Calculated properties

gaseous CF3C≡CH⁺, doublet, cation of: 3,3,3-trifluoropropyne by ωB97X-D3(BJ) => highest Hirshfeld spin population on one C atom that bears no H 0.45, lowest spin population on an individual fluorine atom from Hirshfeld analysis 0.00, maximum Hirshfeld net spin (α − β) at any one fluorine centre 0.03